| formula | space group | system | method | remark | largest spin moment on one atom [μB] |
|---|---|---|---|---|---|
| CsOsBr6 | #166 | pressurized to 4 GPa | rVV10+SOC | doubtful: a missing or small moment may come from starting with too little spin, or none | 0.953 |
| α-TeVO4 | #14 | under biaxial strain of +1.5% in the (100) plane | HSEsol | - | 1.030 |